Computed values

crystal, symmetry, method, result
Ag6Ga4Al2Se5S7, P1, PET-OMat-S+D3(BJ) (machine-learned potential), polycrystalline shear modulus in the Voigt-Reuss-Hill approximation 17.24 GPa; modulus of elasticity (Hill average) 46.47 GPa; maximum phonon frequency at Γ (simulation cell) 430.5 cm^-1; mixing enthalpy with respect to I-4 Ag3Ga2AlSe6 and I-4 Ag3Ga2AlS6 5.662 meV atom⁻¹; isotropic Poisson ratio (VRH) 0.347; longitudinal wave velocity of the polycrystalline aggregate 3.859 km s⁻¹
YbNi2As2, Fmmm, r²SCAN, polycrystalline shear modulus in the Voigt-Reuss-Hill approximation 47.39 GPa; modulus of elasticity (Hill average) 124.0 GPa; isotropic Poisson ratio (VRH) 0.308; longitudinal wave velocity of the polycrystalline aggregate 4.308 km s⁻¹; aggregate shear-wave velocity V_S 2.269 km s⁻¹; elastic-constant Debye temperature T_D 300.5 K
Ag7Cu2, C2/m, PET-OMat-S (machine-learned potential), polycrystalline shear modulus in the Voigt-Reuss-Hill approximation 25.77 GPa; modulus of elasticity (Hill average) 70.84 GPa; isotropic Poisson ratio (VRH) 0.374; longitudinal wave velocity of the polycrystalline aggregate 3.606 km s⁻¹; aggregate shear-wave velocity V_S 1.616 km s⁻¹; elastic-constant Debye temperature T_D 213.2 K
Ir3Zn2, R-3m, PET-OMAD-S (machine-learned potential), polycrystalline shear modulus in the Voigt-Reuss-Hill approximation 109.6 GPa; modulus of elasticity (Hill average) 286.7 GPa; C11 441.9 GPa; C12 154.6 GPa; C13 152.9 GPa; C33 433.0 GPa
Mg2Zr2Ti, I4/mmm, PET-MAD-S 1.6 (machine-learned potential), polycrystalline shear modulus in the Voigt-Reuss-Hill approximation 19.26 GPa; modulus of elasticity (Hill average) 52.35 GPa; C11 106.8 GPa; C12 24.38 GPa; C13 55.42 GPa; C33 73.18 GPa
BaPt2As2, I4/mmm, MACE-MPA-0 (machine-learned potential), polycrystalline shear modulus in the Voigt-Reuss-Hill approximation 30.05 GPa; modulus of elasticity (Hill average) 80.83 GPa; C11 121.3 GPa; C12 60.70 GPa; C13 68.49 GPa; C33 149.7 GPa
sodium tetraiodoaluminate, I-4, PBEsol, polycrystalline shear modulus in the Voigt-Reuss-Hill approximation 0.77 GPa; modulus of elasticity (Hill average) 2.19 GPa; C11 5.36 GPa; C12 3.47 GPa; C13 4.75 GPa
NaMg2AlSeS3, Cm, MACE-MPA-0 (machine-learned potential), polycrystalline shear modulus in the Voigt-Reuss-Hill approximation 14.17 GPa; modulus of elasticity (Hill average) 38.38 GPa; maximum phonon frequency at Γ (simulation cell) 413.4 cm^-1; mixing enthalpy with respect to I-42m NaMg2AlS4 and I-42m NaMg2AlSe4 7.442 meV atom⁻¹; isotropic Poisson ratio (VRH) 0.354; longitudinal wave velocity of the polycrystalline aggregate 5.154 km s⁻¹